Computed values

Formula & Space group & System & Theory & Remark & Result \\
\hline
TiSi & Pnma, orthorhombic & (201)-oriented surface, outer planes as cut: TiSi/Si/Si/TiSi at depths of 0.0/0.6/0.9/1.5 Å, axes: 6.5 × 3.6 × 5.0 Å & r2SCAN+rVV10//rev-vdW-DF2 & not checked against measurements & surface energy (at mid-range chemical potentials) 2.92 J/m² \\
a shorted capacitor of wurtzite Al0.67Sc0.33N (0001) between Pt(111) electrodes & - & 8 cation planes thick, ordered alloy with zigzag chains of the rarer cation, fcc Pt strained to fit the film, abrupt single-domain model, with 2/3 N added for each outermost cation at its top interface, polarized toward the top interface & RPBE on r2SCAN+rVV10 geometries & not checked against measurements & top-contact Schottky barrier for electrons minus that of the stoichiometric contact -0.01 eV \\
interstitial molecular N$_2$ in amorphous In-Ga-Zn-O with In:Ga:Zn of 1:1:2 & - & void-adjacent site average, E$_F$ = E$_{CBM}$, vs. N$_2$(g) & HSE06 (relaxed in HSE06) & a learned potential made the glass; not checked against measurements; without dispersion & formation energy of the defect in the 0 charge state 1.13 eV \\
a-InGaZnO (In:Ga:Zn = 2:1:1) & - & O atom (bonded to 3 In and 1 Ga; 2.46 Å from the defect) at interstitial H (charge +1; as a hydroxyl; nearest metals Zn at 2.4 Å, Ga at 2.5 Å, In at 2.6 Å, In at 2.7 Å and In at 2.7 Å) & LAK on r2SCAN geometries & such values missed their lab check; a learned potential made the glass; the sign means little, as η is near 1 & electric quadrupole coupling constant C_Q of the O-17 nucleus -2.97 MHz \\